First-principles data

otherwise H-saturated Si(110) surface, band of the scissor of SiH2 bonded to two Si (one mode per cell) at the reacting site after the step Si2H6(g) → Si2H5* + H* (at two bonded surface atoms (bare Si and bare Si)), in-plane cell area of 1.3 nm² by DFT-PBEsol (remark: the product may have lower forms) → harmonic wavenumber 855 cm-1
amorphous SiO2 with 4.1 OH per nm², band of the O-H stretch of hydrogen-bonded OH bonded to Si (the lower in wavenumber of 2 such; one mode per cell) at the reacting site after the step O-H* + SiH3(NiPr2) → O-SiH3* + HNiPr2, 1.5 nm² cell by r2SCAN+rVV10 (remark: such values missed their lab check in r2SCAN+rVV10; one small patch, and a learned potential made the glass; the product may have lower forms) → harmonic wavenumber 3435 cm-1, harmonic frequency ω of the deuterated analog (D for H) 2504 cm-1
clean β-Si3N4(0001) surface, band of the twist of CH2 bonded to C and N (the lower in wavenumber of 2 such; one mode per cell) at the reacting site after the step Hf(NEtMe)4 → Hf(NEtMe)3* + NEtMe*, in-plane cell area of 1.5 nm² by DFT-PBEsol (remark: such values missed their lab check in r2SCAN+rVV10; the product may have lower forms) → harmonic wavenumber 1206 cm-1